Ti2Ga5 (P4/mbm), (110) surface | r²SCAN | vacuum work function: 4.56 eV
PdRu2Nb4Te12 (C2/m), (40-3) surface | r2SCAN+rVV10 | vacuum work function: 5.15 eV
orthorhombic LaInO$_3$ (Pnma, No. 62) | HSE06 | minimum vertical separation between the two lowest conduction bands near the CBM (HSE06, up to 5 eV): 2.13 eV
Zn$_2$SiO$_4$-I | r2SCANh | net spin moment: 0.00 Bohr magnetons per atom
Fe$_5$B$_3$ (I4/mcm, No. 140) | r²SCAN | D$_{calc}$: 7.22 g/cm3 | energy relative to competing phases: 12 meV/atom | cohesive energy (E$_{coh}$): 5.48 eV per atom | Fermi-level density of states: 0.46 per eV per atom
ordered Hf$_{0.25}$Zr$_{0.75}$O$_2$ (I$\bar{4}$2m, No. 121), neutral oxygen vacancy defect (Vac$_{O}$), O-rich chemical potentials | r²SCAN | formation energy: 6.21 eV
TiCo2Be (Fm-3m) | r²SCAN | ΔE$_f$: -0.35 eV per atom
Ba$_2$AuBi (Fm$\bar{3}$m, No. 225) | r2SCAN+rVV10 | net spin moment: 0.00 Bohr magnetons per atom
Y$_2$Ni$_3$Zn (R$\bar{3}$m, No. 166) | r²SCAN | D$_{calc}$: 7.27 g/cm3 | energy relative to competing phases: 70 meV/atom | cohesive energy (E$_{coh}$): 4.29 eV per atom | Fermi-level density of states: 0.61 per eV per atom
Ca$_3$SnSe$_4$ (P4/mmm, No. 123) | HSE06 | calculated smallest direct gap: 0.65 eV | calculated band-gap energy (incl. SOC): 0.59 eV
Li$_2$Pb$_2$S$_3$(01$\bar{1}$8) slab (R$\bar{3}$m, No. 166) | r2SCAN+rVV10 | surface formation energy: 0.42 J m⁻²
HfNF (P21/c), no spin | r²SCAN | ΔE$_f$: -2.85 eV per atom
Al$_{31}$TaO$_{48}$ (R3, No. 146) | r²SCAN | elastic shear modulus: 141 GPa | elastic modulus: 356 GPa
HoCu11Si (C2/m) | r²SCAN | elastic shear modulus: 52 GPa | elastic modulus: 139 GPa
AgZnGaTe$_3$ (I$\bar{4}$2d, No. 122) | r2SCAN+rVV10, with faces that a learned potential relaxed and DFT didn't | 5 nm particle formation energy from slabs optimized with a machine learning potential rather than DFT: -0.263 eV per atom
Ni$_5$Si (P4/mmm, No. 123) | r²SCAN (remark: the magnetic order is undecided) | maximum local moment m$_{max}$: 0.91 μB | μ$_{0M}$: 0.38 T | modulus of the electron spin polarization P(E$_F$): 76 % | lowest energy among non-FM spin configurations, referenced to FM: 3 meV per magnetic atom